DFT results

compound	symmetry	functional	remark	result
triclinic BeMgCsI5	P1, no. 1	TASK	doubtful	hole mass (harmonic mean over directions) 1.951 m_e
tetragonal SnGa2ZnN4	I-4, no. 82	TM	-	hole mass (harmonic mean over directions) 0.227 m_e
Zn2SnSiO6	R3	r²SCAN	doubtful	hole mass (harmonic mean over directions) 2.119 m_e
tetragonal TlAgS	P4/nmm, no. 129	vdW-DF2	-	hole mass (harmonic mean over directions) 0.915 m_e; shear modulus (Hill average) 3.89 GPa; Young's modulus (Hill average) 11.13 GPa; elastic constant C11 44.06 GPa; elastic constant C12 17.63 GPa